DFT results

- AlClF(a) → AlF(a) + Cl(a) on IrAl(110)-Al/Ir: RPBE//rev-vdW-DF2 transition-state energy relative to the adsorbed reactant 0.50 eV
- C₂H₆_ad → 2 CH₃_ad on N/Ti-terminated TiN(100): rev-vdW-DF2 (remark: this method missed its lab check) transition-state energy relative to the adsorbed reactant 2.87 eV, Ea,app (from the gas-phase reactant) 2.62 eV
- elementary step BBB* + * → B2* + B* on RuAl(100) with Al termination: rev-vdW-DF2 (remark: this method missed its lab check; the saddle has no imaginary mode on a rigid slab) transition-state energy relative to the adsorbed reactant 1.88 eV
- CCHN(a) → CHC(a) + N(a) on NiAl(110)-Al/Ni: RPBE//rev-vdW-DF2 transition-state energy relative to the adsorbed reactant 1.33 eV
- H₂(a) → 2 H(a) over Ir(111) predosed with Si to 16.5 atoms/nm², simulation cell of 1.03 nm² in the surface plane: RPBE//rev-vdW-DF2 (remark: the surface itself rearranges; the layer has a lower arrangement that the search missed; the layer is metastable) transition-state energy relative to the adsorbed reactant 0.83 eV
- the reaction cyclo[C(CH2CH3)(O)CHCHCHCH]* → (EtCp)* + O* on Ru(10-15): r2SCAN+rVV10//rev-vdW-DF2 (remark: the same calculation in rev-vdW-DF2 missed its lab check) transition-state energy relative to the adsorbed reactant 0.19 eV
- CH(a) → C(a) + H(a) over the Al/Rh-terminated RhAl(110) facet: rev-vdW-DF2 (remark: this method missed its lab check) transition-state energy relative to the adsorbed reactant 1.42 eV
- Mo(HBr)NBr_ads → MoNBr_ads + HBr_ads on Mo₂N(001) (β phase, Mo/N surface termination): RPBE//rev-vdW-DF2 transition-state energy relative to the adsorbed reactant 0.39 eV
- Al(C₂H₅)Cl₂* → AlCl₂* + C₂H₅* on Al-terminated Al₃Ti(110): rev-vdW-DF2 (remark: this method missed its lab check) transition-state energy relative to the adsorbed reactant 0.38 eV, Ea,app (from the gas-phase reactant) -1.45 eV
- the reaction CH2CHCH* → CHCHCH* + H* on Cu(111): rev-vdW-DF2 (remark: this method missed its lab check) transition-state energy relative to the adsorbed reactant 1.05 eV
- the reaction Mo(C6H6)(CO)2* → Mo(C6H6)(CO)* + CO* on Mo(110): optB88-vdW//rev-vdW-DF2 (remark: the same calculation in rev-vdW-DF2 missed its lab check; the saddle has no imaginary mode on a rigid slab; the barrier may be too low, as DFT didn't follow the whole path) transition-state energy relative to the adsorbed reactant 0.59 eV
- reaction MoH2Cp2* → MoH2(cyclo[CCHCHCHCH])(Cp)* + H* on Si-terminated tetragonal MoSi2(112) precovered with 15.7 Si per nm², simulation cell of 1.65 nm² in the surface plane: optB88-vdW//rev-vdW-DF2 (remark: the same calculation in rev-vdW-DF2 missed its lab check on clean surfaces' barriers; the surface itself rearranges; the layer rearranges into a lower form than its reference; an adsorbed state may be short-lived; the barrier may be far too high, as the path may not begin at the reactant's lowest pose; the search may have missed a lower arrangement of the layer; the layer is metastable) transition-state energy relative to the adsorbed reactant 2.59 eV